We ran r2SCAN on R3m InGaZnO4 with 6.25% of the O atoms replaced by H (3.1×10²¹ cm⁻³) (crystal with Ga and Zn in separate layers, periodic array of neutral dopants, site beside 1 Ga and 3 Zn, at the undoped r2SCAN lattice, no spin-orbit coupling) (remark: the same calculation in HSE06 missed its lab check) and found that its calculated dopant-induced band-gap change ΔEg between host-derived band edges is 0.660 eV.

We ran r2SCAN on GaN (P63mc) with Ge on 1.39% of the Ga sites (6.1×10²⁰ cm⁻³) (periodic array of neutral dopants, at the undoped r2SCAN lattice, no spin-orbit coupling) (remark: the same calculation in HSE06 missed its lab check) and found that its calculated dopant-induced band-gap change ΔEg between host-derived band edges is -0.032 eV.

When hexagonal GaN (P63mc) with Zn substituting for 2.78% of the Ga atoms (1.2×10²¹ cm⁻³) (periodically repeated neutral dopants, lattice constants fixed at the undoped r2SCAN values, no SOC) is calculated with LAK on r²SCAN geometries (remark: the same calculation in HSE06 missed its lab check), the calculated dopant-induced band-gap change ΔEg between host-derived band edges is -0.090 eV.

We ran r2SCAN on Si-site-doped SiGe (F-43m) with 8.7×10²⁰ Al atoms per cm³ (3.7% of that sublattice) (ordered alloy, periodic dopants in charge state q = 0, undoped lattice parameters from r2SCAN, w/o SOC) (remark: the same calculation in HSE06 missed its lab check) and found that its calculated dopant-induced band-gap change ΔEg between host-derived band edges is -0.066 eV.

When R3m InGaZnO4 with 11.1% of the In atoms replaced by Zr (1.4×10²¹ cm⁻³) (Ga and Zn on separate crystal planes, periodically arranged neutral dopants, cell fixed to the undoped r2SCAN one, spin-orbit interaction omitted) is calculated with TASK on r²SCAN geometries (remark: the same calculation in HSE06 missed its lab check), the calculated dopant-induced band-gap change ΔEg between host-derived band edges is 0.040 eV.

We ran r2SCAN on hexagonal ZnO (P63mc) with S substituting for 6.25% of the O atoms (2.6×10²¹ cm⁻³) (periodically repeated neutral dopants, lattice constants fixed at the undoped r2SCAN values, no SOC) (remark: the same calculation in HSE06 missed its lab check) and found that its calculated dopant-induced band-gap change ΔEg between host-derived band edges is -0.139 eV.

When 4H-SiC (space group P6₃mc) with 1.56% of the Si atoms replaced by P (7.6×10²⁰ cm⁻³) (neutral dopant in a periodic supercell, quasi-cubic site with 4 C neighbors, undoped r2SCAN lattice parameters, 3m site symmetry, without SOC) is calculated with TASK on r²SCAN geometries (remark: the same calculation in HSE06 missed its lab check; another form is close in energy, and other methods may prefer it), the calculated dopant-induced band-gap change ΔEg between host-derived band edges is -0.036 eV.

When Si (Fd-3m) with B on 0.463% of the Si sites (2.3×10²⁰ cm⁻³) (periodic array of neutral dopants, at the undoped r2SCAN lattice, no spin-orbit coupling) is calculated with r2SCAN (remark: the same calculation in HSE06 missed its lab check), the calculated dopant-induced band-gap change ΔEg between host-derived band edges is -0.009 eV.

When SnO2 (P42/mnm) doped on the Sn site at an atomic ratio Hf/(Hf+Sn) of 6.25% (1.7×10²¹ cm⁻³) (periodically repeated neutral dopants, lattice constants fixed at the undoped r2SCAN values, no SOC) is calculated with TASK on r²SCAN geometries (remark: the same calculation in HSE06 missed its lab check), the calculated dopant-induced band-gap change ΔEg between host-derived band edges is 0.242 eV.

We ran TASK on r²SCAN geometries on silicon-doped β-Ga2O3 (C2/m) at a doping level of 6.3×10²⁰ cm⁻³ (1.67% of the gallium sites) (periodically repeated neutral dopants, site with 4 O neighbors, r2SCAN lattice constants of the pristine host, no SOC) (remark: the same calculation in HSE06 missed its lab check) and found that its calculated dopant-induced band-gap change ΔEg between host-derived band edges is -0.020 eV.

We ran LAK on r²SCAN geometries on InAs (F-43m) with Ge on 3.7% of the As sites (6.6×10²⁰ cm⁻³) (periodic array of neutral dopants, at the undoped r2SCAN+rVV10 lattice, no spin-orbit coupling) (remark: the same calculation in HSE06 missed its lab check) and found that its calculated dopant-induced band-gap change ΔEg between host-derived band edges is -0.080 eV.

We ran r2SCAN on R3m InGaZnO4 with 11.1% of the In atoms replaced by W (1.4×10²¹ cm⁻³) (crystal with separate Ga and Zn layers, neutral dopants in a periodic supercell, undoped r2SCAN lattice parameters, Cs site symmetry, without SOC) (remark: the same calculation in HSE06 missed its lab check; its carriers are neither clearly free nor bound) and found that its calculated dopant-induced band-gap change ΔEg between host-derived band edges is 0.032 eV.

We ran TASK on r²SCAN geometries on 3C-SiC:P (F-43m, 0.926% of C sites, [P] = 4.5×10²⁰ cm⁻³) (periodically repeated neutral dopants, lattice constants fixed at the undoped r2SCAN values, no SOC) (remark: the same calculation in HSE06 missed its lab check) and found that its calculated dopant-induced band-gap change ΔEg between host-derived band edges is -0.046 eV.

We ran TASK on r²SCAN geometries on R3m-structured InGaZnO4 with 4.9×10²⁰ Hf atoms per cubic centimeter in place of 4% of its Ga atoms (Ga and Zn on separate crystal planes, periodically arranged neutral dopants, cell fixed to the undoped r2SCAN one, spin-orbit interaction omitted) (remark: the same calculation in HSE06 missed its lab check) and found that its calculated dopant-induced band-gap change ΔEg between host-derived band edges is 0.016 eV.

When InGaZnO4 (R3m) with Ce on 25% of the In sites (3.1×10²¹ cm⁻³) (crystal with Ga and Zn in separate layers, periodic array of neutral dopants, at the undoped r2SCAN lattice, no spin-orbit coupling) is calculated with TASK on r²SCAN geometries (remark: the same calculation in HSE06 missed its lab check; dopant states pin the Fermi level, so the carrier count is an estimate), the calculated dopant-induced band-gap change ΔEg between host-derived band edges is 0.282 eV.

We ran HSE06 on r²SCAN geometries on the Fd-3m germanium host with carbon impurities at 3.12% occupancy of the Ge site (1.4×10²¹ cm⁻³) (regularly spaced neutral dopants, constrained to the pristine r2SCAN cell, no SO coupling, CBM assigned to the L point) (remark: this method missed its lab check; other states lie between the host-like edges; the band edge that is followed isn't the host's outermost in this method) and found that its calculated dopant-induced band-gap change ΔEg between host-derived band edges is -0.119 eV.

We ran LAK on r²SCAN geometries on the monoclinic β polymorph of Ga2O3 (C2/m) with O-site H doping (site fraction 2.78%, dopant density 1.6×10²¹/cm³) (neutral dopant in a periodic supercell, site coordinated by 3 Ga (1 tetrahedral), undoped r2SCAN lattice parameters, Cs site symmetry, without SOC) (remark: the same calculation in HSE06 missed its lab check; another form is close in energy, and other methods may prefer it) and found that its calculated dopant-induced band-gap change ΔEg between host-derived band edges is 0.216 eV.

When Ge (Fd-3m) doped with 0.781 at.% substitutional As (3.4×10²⁰ cm⁻³) (regularly spaced neutral dopants, constrained to the pristine r2SCAN cell, no SO coupling, CBM assigned to the L point) is calculated with HSE06 on r²SCAN geometries (remark: this method missed its lab check; the band edge that is followed isn't the host's outermost in this method), the calculated dopant-induced band-gap change ΔEg between host-derived band edges is -0.035 eV.

We ran LAK on r²SCAN geometries on As-site-doped InAs (F-43m) with 5.6×10²⁰ Te atoms per cm³ (3.12% of that sublattice) (neutral dopant repeated periodically, cell clamped at the dopant-free r2SCAN+rVV10 lattice, SO coupling ignored) (remark: the same calculation in HSE06 missed its lab check) and found that its calculated dopant-induced band-gap change ΔEg between host-derived band edges is 0.028 eV.

When InP (F-43m) with Ge on 6.25% of the P sites (1.2×10²¹ cm⁻³) (periodic array of neutral dopants, at the undoped r2SCAN+rVV10 lattice, no spin-orbit coupling) is calculated with TASK on r²SCAN geometries (remark: the same calculation in HSE06 missed its lab check), the calculated dopant-induced band-gap change ΔEg between host-derived band edges is -0.171 eV.

When Si (Fd-3m) with Bi on 3.12% of the Si sites (1.5×10²¹ cm⁻³) (periodic array of neutral dopants, at the undoped r2SCAN lattice, no spin-orbit coupling) is calculated with HSE06 on r²SCAN geometries (remark: this method missed its lab check), the calculated dopant-induced band-gap change ΔEg between host-derived band edges is -0.167 eV.

We ran TASK on r²SCAN geometries on In2O3 (Ia-3) with Y on 3.12% of the In sites (9.5×10²⁰ cm⁻³) (periodic array of neutral dopants, site beside 6 O, at the undoped r2SCAN lattice, site symmetry 2, no spin-orbit coupling) (remark: the same calculation in HSE06 missed its lab check; another form is close in energy, and other methods may prefer it) and found that its calculated dopant-induced band-gap change ΔEg between host-derived band edges is 0.113 eV.

We ran LAK on r²SCAN geometries on hexagonal ZnO (P63mc) with Ca substituting for 6.25% of the Zn atoms (2.6×10²¹ cm⁻³) (periodically repeated neutral dopants, lattice constants fixed at the undoped r2SCAN values, no SOC) (remark: the same calculation in HSE06 missed its lab check) and found that its calculated dopant-induced band-gap change ΔEg between host-derived band edges is 0.164 eV.

When hexagonal ZnO (P63mc) with Lu substituting for 6.25% of the Zn atoms (2.6×10²¹ cm⁻³) (periodically repeated neutral dopants, lattice constants fixed at the undoped r2SCAN values, no SOC) is calculated with LAK on r²SCAN geometries (remark: the same calculation in HSE06 missed its lab check), the calculated dopant-induced band-gap change ΔEg between host-derived band edges is 0.002 eV.